DFT results

* Si-I, nitrogen interstitial defect, μ_tot(q = +1) = 0 μB, μ_tot(q = 0) = 1 μB: DD-r2SCAN (remark: such values missed their lab check) PL band width W(0 K) for hole capture by the 0 state 0.13 eV
* β-Si3N4 (space group P63/m), Ge on N's site, on the N site with 3 Si neighbours at a mean 1.73 Å, net spin 1 μB at charge +2 and 0 μB at charge +1: DD-r2SCAN (remark: one charge is never the lowest (negative U); such values missed their lab check) FWHM at 0 K of the luminescence from electron capture by a centre of charge +2 0.65 eV
* 4H-SiC (space group P63mc), hydrogen interstitial defect next to nitrogen on the carbon site, C(k) site, total magnetization 1 μ_B (q = +1) and 0 μ_B (q = 0): HISS (remark: one charge is never the lowest (negative U); such values missed their lab check) FWHM at 0 K of the luminescence from electron capture by a centre of charge +1 0.63 eV
* monoclinic HfO2, cobalt interstitial defect, total spin moment of 2 μB in the +1 charge state and 1 μB in the 0 charge state, with a metastable structure in the +1 charge state: DD-r2SCAN (remark: the host also self-traps holes; such values missed their lab check) PL band width W(0 K) for hole capture by the 0 state 0.49 eV